Simulation summary

At the transition-state theory on ωB97M-V//r2SCAN+rVV10 level, the reaction O-H* + Al(iBu)3 → O-Al(iBu)2* + isobutane (Al(iBu)3 = triisobutylaluminium) on SiOCH model surface of methylated a-SiO2 (2.8 Si-CH3/nm², 1.4 OH/nm²) (10 Pa gas pressure, 1.45 nm² cell) (remark: r2SCAN+rVV10 missed its lab check on sticking probabilities; crowded by its periodic images; one patch of a glass that a learned potential made; the slab may have a lower form) shows an Arrhenius activation energy Ea with the adsorbed state as initial state, T = 250 °C of 0.36 eV and a log10 of the rate constant from the adsorbed state in s⁻¹ at 250 °C of 9.6.
According to transition-state theory on optB88-vdW//r2SCAN+rVV10, the reaction Mo(cht)(CO)3 → Mo(cht)(CO)2* + CO (Mo(cht)(CO)3 = tricarbonyl(cycloheptatriene)molybdenum) on β-Si3N4(0001) with surface group densities of 6.0 nm⁻² (OH) and 6.0 nm⁻² (NH) (10 Pa gas pressure, 1.50 nm² cell) (remark: r2SCAN+rVV10 missed its lab check on sticking probabilities; a higher saddle may lie on the way; the slab has a lower form) has an Arrhenius activation energy Ea with the adsorbed state as initial state, T = 250 °C of 1.44 eV, a log10 of the rate constant from the adsorbed state in s⁻¹ at 250 °C of -1.3, a common logarithm of the rate coefficient for the reverse process (per second) at 250 °C of 8.4 and a decadic logarithm of the reaction probability per incident molecule at 250 °C of -11.8.
According to transition-state theory on r2SCAN+rVV10, the reaction Ru(tmm)(CO)3 → C7H5O3Ru* + H* (by C-H scission; Ru(tmm)(CO)3 = tricarbonyl(trimethylenemethane)ruthenium) at a full inhibitor layer of pyridine (bound by pyridine → pyridine*; 2.5 per nm²) on bare (0001) face of ruthenium (10 Pa gas pressure, 1.57 nm² cell) (remark: not checked against measurements; an unconfirmed saddle; the inhibitors move aside, over an unknown barrier; with estimated vibrations) has an Arrhenius activation energy Ea with the adsorbed state as initial state, T = 250 °C of 1.16 eV, a log10 of the first-order pre-exponential factor for reaction of the adsorbed species in s⁻¹ at 250 °C of 12.5, a log10 of the rate constant from the adsorbed state in s⁻¹ at 250 °C of 1.3, a common logarithm of the rate coefficient for the reverse process (per second) at 250 °C of 4.0 and a decadic logarithm of the reaction probability per incident molecule at 250 °C of -10.8.
At the transition-state theory on HSE06-D3(BJ)//r2SCAN+rVV10 level, the reaction O-H* + HfCp(NMe2)3 → O-Hf(C5H5)(NMe2)2* + HNMe2 (HfCp(NMe2)3 = (cyclopentadienyl)tris(dimethylamido)hafnium) at a full inhibitor layer of butanoic acid (bound by nPrCOOH + OH* → C4H7O2* + H2O; 5.0 per nm²), less one molecule per cell, on amorphous HfO2 with 6.7 OH/nm² (10 Pa gas pressure, 1.19 nm² cell) (remark: not checked against measurements; a surface atom is drawn up, over an unknown barrier; an unconfirmed saddle; one patch of a glass that a learned potential made; with estimated vibrations) shows an Arrhenius activation energy Ea with the adsorbed state as initial state, T = 250 °C of 1.93 eV, a log10 of the rate constant from the adsorbed state in s⁻¹ at 250 °C of -8.0, a common logarithm of the rate coefficient for the reverse process (per second) at 250 °C of 8.0 and a decadic logarithm of the reaction probability per incident molecule at 250 °C of -18.8.
At the transition-state theory on r2SCAN+rVV10 level, the reaction C3H9OSi* + H2O → C3H10OSi + OH* at a full inhibitor layer of (dimethylamino)trimethylsilane (bound by SiMe3(NMe2) + H* → SiC3H9* + C2H7N; 2.7 per nm²) on amorphous Al2O3 with 7.2 OH per nm² (1.11 nm² cell, gas at 10 Pa) (remark: this method missed its lab check on layers' densities and losses; a higher saddle may lie on the way; one patch of a glass that a learned potential made; other bonds change too; the slab has a lower form) shows an Arrhenius activation energy Ea with the adsorbed state as initial state, T = 250 °C of 1.22 eV, a log10 of the first-order pre-exponential factor for reaction of the adsorbed species in s⁻¹ at 250 °C of 12.6, a log10 of the rate constant from the adsorbed state in s⁻¹ at 250 °C of 0.9, a common logarithm of the rate coefficient for the reverse process (per second) at 250 °C of 6.4 and a decadic logarithm of the reaction probability per incident molecule at 250 °C of -8.1.
According to transition-state theory on optB88-vdW//r2SCAN+rVV10, the reaction Ru(tmm)(CO)3 → C7H5O3Ru* + H* (by C-H scission; Ru(tmm)(CO)3 = tricarbonyl(trimethylenemethane)ruthenium) at a full inhibitor layer of pyridine (bound by pyridine → C5H4N* + ½ H2; 4.7 per nm²), less one molecule per cell, on bare (110) face of tungsten (10 Pa gas pressure, 1.48 nm² cell) (remark: not checked against measurements; from a constrained structure, not a true saddle; the inhibitors move aside, over an unknown barrier; the top may be a constrained point on the way into the layer; with estimated vibrations) has an Arrhenius activation energy Ea with the adsorbed state as initial state, T = 250 °C of 0.81 eV, a log10 of the rate constant from the adsorbed state in s⁻¹ at 250 °C of 2.7, a common logarithm of the rate coefficient for the reverse process (per second) at 250 °C of 1.8 and a decadic logarithm of the reaction probability per incident molecule at 250 °C of -8.7.